Computed values

## TaNbN (P31m)
LAK results
average DOS within approximately ±0.4 eV of the Fermi level: 0.352 states/eV per atom

## rutile SnO2 (P42/mnm), (100) surface, 12.0 Å film
PBE+D3(BJ) results
calculated band gap Eg: 1.32 eV
expt.: bulk SnO2 (tetragonal, P42/mnm): band gap 3.6 eV

## CSi3 (P2_1/m)
LDA results
volume: 14.7 Å^3/atom

## CrSeTe (P3m1)
rev-vdW-DF2 results
calculated band gap Eg: 0.00 eV

## AgTaO3 (R-3c), point defect Mo_Ta, 1 of 8 replaced
r2SCANh results
remark: doubtful
total magnetic moment per cell: 0.500 Bohr magnetons
highest spin magnetic moment among all atomic sites: 0.361 Bohr magnetons

## AlGaAs2 (Cm), (010) surface, 7.9 Å film
AM05 results
electron affinity: 3.57 eV

## BaAl2Si2(010) surface (Pnma), d_slab = 8.5 Å
MACE-MPA-0 (machine-learned potential) results
surface formation energy: 0.77 J/m^2

## rhombohedral BaTiO3 (R3m), neutral point defect V_Ti, 35 atoms per supercell
PBEsol results
calculated largest energy gap near the Fermi level: 2.503 eV
calculated occupied-unoccupied gap: 0.000 eV
expt.: undoped BaTiO3 (P4mm): band gap 3.25 eV